Crystal  Space group  Functional  Permittivity at 633 nm (ε1)  Permittivity at 633 nm (ε2)
W2N3  Cm  r²SCAN  16  9.8